First-principles data

According to r2SCAN+rVV10, TiTe (P63/mmc) has an energy of formation of -0.78 eV/atom.